Formula & Space group & Case & Theory & Remark & Result \\
\hline
ZrSiO4 (zirconium silicate) & I4_1/amd, no. 141 & C_Si & r²SCAN with HSE06 band edges + a polaron self-interaction correction & a charge may not be stable; the host's gap may be too narrow & transition level above valence band (+1/0) 1.33 eV; transition level below conduction band (+1/0) 5.12 eV \\
C on Si's site near the interface of SiO2 on the polar faces of 4H-SiC (model 3) & - & 4.1 Å into the amorphous SiO2 from interface 1, the Si face, (0001), of 4H-SiC against SiO2, at a site bonded to 4 O & TASK & one site in one model; shallow levels aren't counted; includes a wider rearrangement of the stack & stable charge across the gap of 4H-SiC 0.00 e \\
AlH(CH3)F* → AlH(CH3)* + F* on Al/Ru-terminated RuAl(110) & - & - & optB88-vdW//rev-vdW-DF2 & this method puts whole depositions too far uphill & reaction energy (each species adsorbed separately) 0.52 eV \\
GaF3(01-12) surface at a six-coordinate site & - & reaction Ga(HCOO)2* + F* + HCOOH(g) → Ga(HCOO)3* + HF(g) at a top Ga atom (originally bonded to 6 F), surface unit cell of 2.01 nm² & r²SCAN+rVV10 & not checked against measurements; a state may be metastable & reaction energy of the ligand's uptake -0.02 eV \\
α-cristobalite SiO2(101) with 4.9 single silanols per nm² & - & gain peak (mostly the bend of OH bonded to Si; the lower in wavenumber of 2 such) in the infrared difference spectrum (after less before, reacting groups only, field normal to the surface, 20 cm-1 line width) of the step O-H* + SiMe3(NC4H8) → O-SiMe2(NC4H8)* + CH4, 1.6 nm² cell & r²SCAN+rVV10 & not checked against measurements; the product may have lower forms & infrared intensity gained (per cell, as that of one line of the same height) 9.3 km/mol \\
Zn-doped (11-21)[1-100] symmetric tilt grain boundary in hcp Ru & - & substitutional (Ru replaced), solute loading 1.19 atoms per nm² & r²SCAN + Landauer transport & this method missed its lab check on pure metals' clean boundaries; may not be converged & specific resistance added to the clean boundary's 0.088 fΩ m²; specific resistance 0.484 fΩ m²; mean electron reflection probability 43.1 %; Landauer conductance per area 0.8905 ×10¹⁵ S/m² \\
cubic In2O3 (space group Ia-3) in which Br replaces 2.08% of the O atoms (9.5×10²⁰ cm⁻³) & - & periodic charge-neutral doping, pristine r2SCAN lattice constants, SOC not included & LAK on r²SCAN geometries & not checked against measurements & number of free electrons per dopant 1 \\
clean m-ZrO2(-111) & - & etch step *OH + *OH → *O + H2O(g) (H2O forming from OH and a neighbouring OH; once the site has reacted with 2 HCl), surface unit cell of 1.33 nm² & r²SCAN+rVV10 & not checked against measurements; other bonds change too; the initial surface may have a lower form & reaction energy (to the separated products, at the best site found) 1.35 eV \\
free-standing (111) slab of polar orthorhombic (Pca21) HfO2 with 2 cation layers & - & polar c axis, 1×2 supercell, 1 O²⁻ added to the positive surface and as many removed from the negative surface per 90 Å² cell, surfaces labeled by the as-cut polarization & one-shot HSE06 on r²SCAN+rVV10 orbitals and geometries & not checked against measurements; the film left that phase as it relaxed, and what it became depends on the search & excess energy per surface area (mean of both faces, relative to the crystal) 1.054 J/m²; energy relative to the bulk monoclinic (P21/c) phase 810.8 meV per cation; energy change from the bare film (per pair of charges put on the faces, negative if favorable) -1.961 eV \\
amorphous HfO2 on amorphous In2O3 & - & O atom (bonded to 3 In at 2.04 to 2.30 Å; 3.7 Å from the defect's centre; 4.1 Å into the amorphous In2O3 from the interface) at an O vacancy with 2 N in place of 2 O beside it (charge +3; spin moment 1 μB; 1.0 Å into the amorphous In2O3 from the interface) in a stack & HSE06 ΔSCF & atoms' shifts narrowly missed their lab check; one small model of the interface; the mean of any spin-split line; includes a wider rearrangement of the stack; an unsure alignment; atoms move off their sites; the defect has rebonded away from its first site & core-level O 1s binding-energy shift (relative to the mean line inside the amorphous In2O3 without the defect) 0.24 eV \\
the gas-phase dissociative ionization e⁻ + TeCl(SMe) → TeCl + SMe⁺ (rearranged) + 2 e⁻ & - & - & PBE0-D3(BJ)//ωB97X-D3(BJ) & not checked against measurements & thermochemical threshold energy at 0 K 10.25 eV \\
a shorted capacitor of polar (Pca21) Hf0.5Zr0.5O2 (001) between N-ended TiN(111) electrodes & - & 8 cation planes thick, ordered alloy, rock-salt TiN strained to fit the film, abrupt single-domain model, polarization counted from cubic fluorite, with 1 O added for each outermost cation at its top interface, polarized toward the top interface & TASK on r²SCAN+rVV10 geometries & not checked against measurements; an electrode reconstructed & out-of-plane electric field in the film (negative if it opposes the polarization) 0.9 MV/cm \\
gas-phase reaction WBr4I + HI → WBr3I2 + HBr & - & - & ωB97X-D3(BJ) & - & reaction entropy at 298 K and 1 bar -5.3 J/(mol K); zero-point contribution to the reaction enthalpy 1.7 kJ/mol \\
gallium zinc oxide (amorphous, 2 Ga per 1 Zn) & - & O atom (bonded to 2 Ga and 1 Zn; 3.51 Å from the defect) at an O vacancy (charge +2; the missing O was bonded to 2 Ga and 1 Zn; nearest metals Zn at 2.2 Å, Ga at 2.7 Å, Ga at 3.3 Å, Ga at 3.5 Å and Zn at 3.5 Å) & r²SCAN & not checked against measurements; a learned potential made the glass; without the cell's charged background, about 0.2 eV higher per unit of positive charge; with the core hole its sign may differ & initial-state O 1s binding-energy shift (relative to its element's mean in the defect-free film) 0.56 eV; initial-state O 1s binding-energy shift (relative to the same atom without the defect) 0.28 eV \\
LaAlO3 in the amorphous state & - & reaction La-O + CH3OH → La-OCH3 + H-O of one molecule with one La-O bond, for a single typical 2.64 Å bond, target La 7-fold coordinated by O, leaving O attached to 2 Al and 1 La at 92° and 113° to the bond & transition-state theory on r²SCAN+rVV10 & not checked against measurements; a learned potential made the glass; other bonds change too; may be several orders of magnitude too high; the search is unsure in glasses with a metal; rough, as the saddle's unstable mode wasn't resolved; the attacked bond doesn't fully break; no tunnelling or back reaction & log10 of the rate constant in s⁻¹ (once the molecule is beside the bond, 25 °C) 5.4; log10 of the rate per bond in s⁻¹ (in equilibrium with the gas at 1 bar, 25 °C) -35.4 \\
gas-phase dissociative ionization e⁻ + NiMe2(tmeda) → NiMe(tmeda) + CH3⁺ + 2 e⁻ & - & tmeda: tetramethylethylenediamine & PBE0-D3(BJ)//ωB97X-D3(BJ) & not checked against measurements & thermochemical threshold energy at 0 K 11.82 eV \\
zinc-blende InP & F-43m & In on P's site, charge +1, spin 3/2, about Td symmetry & HSE & - & net spin on all the In atoms 1.99 electrons; net spin on all the P atoms 1.01 electrons \\
Cu (copper) & Fm-3m, no. 225 & pair of substitutional Co and Mn atoms on the Cu sublattice, supercell of 108 sites, pair 2.56 Å apart on sites 2.53 Å apart with 4 host neighbours in common, moments aligned parallel & r²SCAN & - & shortest Mn-Cu distance 2.56 Å; displacement of Mn off the lattice site 0.01 Å \\
indium gallium oxide (amorphous, 2 In per 1 Ga) & - & O atom (bonded to 3 In and 1 Ga; to 2 In and 1 Ga without the defect; 2.87 Å from the defect) at an O vacancy holding one H (charge -1; as H on metal; the missing O was bonded to 2 In and 1 Ga; nearest metals In at 1.6 Å, Ga at 1.8 Å, In at 2.2 Å, In at 3.5 Å and In at 3.5 Å) & r²SCAN & such values missed their lab check; a learned potential made the glass; it may ionize in a larger cell; metals trap two of the electrons, and in HSE06 such forms are almost never as stable as charge +1 & quadrupole coupling C_Q of ¹⁷O -4.33 MHz; field-gradient asymmetry η 0.67 \\
cubic gallium arsenide & - & N_As-V_Ga complex, most favourable atomic arrangement for each defect charge & HSE & - & lowest principal value of the elastic dipole (positive if it expands the crystal) (charge -2, Fermi level at the valence band top) -20.0 eV; middle principal value of the elastic dipole (positive if it expands the crystal) (charge -2, Fermi level at the valence band top) -15.3 eV; highest principal value of the elastic dipole (positive if it expands the crystal) (charge -2, Fermi level at the valence band top) -6.2 eV \\
B-niobium pentoxide & - & Pt_Nb & r²SCAN with HSE06 band edges & a charge may not be stable; a lower state may be missing & lowest stable charge -3 e \\
adsorbate-free InN(10-10) & - & reaction CBr4(g) → CBr3* + Br* (dissociative adsorption; CBr3 goes to the In atom and Br to the N atom) at two bonded surface atoms (bare In and bare N), surface cell area 1.61 nm² & transition-state theory on HSE06-D3(BJ)//r²SCAN+rVV10 & r2SCAN+rVV10 missed its lab check on barriers & log10 of the rate constant of crossing the barrier in s⁻¹ (from the adsorbed state, 400 °C) 8.2; log10 of the rate constant of crossing the barrier in s⁻¹ (from the adsorbed state, 550 °C) 9.0; log10 of the rate constant of crossing the barrier in s⁻¹ (from the adsorbed state, 700 °C) 9.6 \\
RuSi (ruthenium monosilicide) & Pm-3m, no. 221 & Os diffusing by the vacancy mechanism, on the Ru sublattice, in a pair with one Ru vacancy & r²SCAN & - & Bader charge of Os (at the transition state) -1.32 e; magnetic moment of Os (at the transition state) 0 μB; relaxation volume (at the transition state) 3.6 Å³; shortest Os-Si distance (at the transition state) 2.32 Å \\
bond scission in SiH3N(CH3)2* to give N(CH3)2* and SiH3* on Si-terminated Mo3Si(110) with a pre-existing Cl adlayer of 8.9 atoms per nm² & - & 1.35 nm² surface supercell & harmonic transition-state theory on RPBE//rev-vdW-DF2 & the surface itself rearranges; the layer rearranges into a higher form than its reference, and a lower one may exist; may be too fast, as any rise to the separated fragments isn't counted & log10 of the reaction probability per collision from the gas (300 °C, if the layer doesn't block it) -47.0 \\
amorphous SiO_x (x = 1.5) in a supercell of composition Si44O66 & - & reaction Si-O + NH3 → Si-NH2 + H-O of one molecule with one Si-O bond, attack on Si bonded to 4 O, cleaving one typical 1.63 Å bond to O that bridges 2 Si at 156° & transition-state theory on r²SCAN+rVV10 & not checked against measurements; the glass is a bond-switching model; may be several orders of magnitude too high; no tunnelling or back reaction & log10 of the rate constant in s⁻¹ (once the molecule is beside the bond, 25 °C) -22.7; log10 of the rate per bond in s⁻¹ (in equilibrium with the gas at 1 bar, 25 °C) -24.4 \\
NH2 adsorbed on Mo(321) precovered with 1.8 acac per nm² & - & 1.67 nm² cell, acac: acetylacetonate & rev-vdW-DF2 & the layer has a lower arrangement that the search missed & net Bader charge on the adsorbate -0.53 e; work function change on adsorption -0.11 eV; highest harmonic wavenumber of the adsorbate 3421 cm-1 \\
β-Si3N4 & P63/m & interstitial Rh, charge +2, spin 1/2, about Ci symmetry, nucleus: N with 3 Si at 1.78 to 1.80 Å and 1 Rh at 2.29 Å, 2.29 Å from the atom with the most spin, mean of 2 alike, the lower in isotropic coupling's size of 2 such & HSE & - & principal ¹⁴N hyperfine value (smallest in size) 2.53 MHz; principal ¹⁴N hyperfine value (middle in size) 2.57 MHz; principal ¹⁴N hyperfine value (largest in size) 4.10 MHz; core-polarization part of the isotropic ¹⁴N hyperfine coupling -0.13 MHz \\
indium zinc oxide (amorphous, 5 In per 1 Zn) & - & In atom (bonded to 6 O; 2.57 Å from the defect) at interstitial H (charge +1; as a hydroxyl; nearest metals In at 2.6 Å, In at 2.6 Å, In at 2.6 Å, In at 2.8 Å and In at 3.4 Å) & r²SCAN & not checked against measurements; a learned potential made the glass; without the cell's charged background, about 0.2 eV higher per unit of positive charge; with the core hole its sign may differ & initial-state In 1s binding-energy shift (relative to its element's mean in the defect-free film) -0.24 eV; initial-state In 1s binding-energy shift (relative to the same atom without the defect) 0.01 eV \\
W substituting for Ir at the coincidence interface of IrAl(110) with O-terminated α-quartz SiO2(0001) & - & one solute atom per 1.27 nm², matched at 10:6 surface cells, rotated by 0°, SiO2 strained by 1.4% and -0.6% & GGA-PBEsol & not checked against measurements; an idealized interface, with no sites tried inside the SiO2; the partner has distorted & segregation energy from a substitutional site in bulk IrAl (negative if bound) (most stable site) -2.79 eV \\
gallium zinc oxide (amorphous, 5 Ga per 1 Zn) & - & O atom (bonded to 3 Ga; 3.62 Å from the defect) at an O vacancy (charge 0; the missing O was bonded to 1 Ga and 2 Zn; nearest metals Ga at 1.5 Å, Zn at 1.6 Å, Zn at 2.5 Å, Ga at 3.2 Å and Ga at 3.5 Å) & HSE06 on r²SCAN geometries & such values missed their lab check; a learned potential made the glass & quadrupole coupling C_Q of ¹⁷O 5.21 MHz \\
Si4O5N2 on Si(001) & - & Si atom (bonded to 1 H at 1.47 Å, 2 O at 1.65 to 1.67 Å and 1 N at 1.78 Å; bonded to the added H; 2.5 Å into the amorphous Si4O5N2 from the interface) at an O vacancy with added H (charge -1; 2.1 Å into the amorphous Si4O5N2 from the interface) in a stack & r²SCAN ΔSCF on HSE06 geometries & atoms' shifts narrowly missed their lab check; one small model of the interface; the frozen core made Si's shifts 12% too large in test molecules; includes this model's interface dipole & core-level Si 2p binding-energy shift (relative to the mean line inside the Si without the defect) 3.15 eV \\
gas-phase dissociation Pt(MeCp)HMe2 → Pt(MeCp)HMe + CH3 & - & - & B2GP-PLYP-D3(BJ)//ωB97X-D3(BJ) & not checked against measurements & bond dissociation energy at 0 K 2.40 eV \\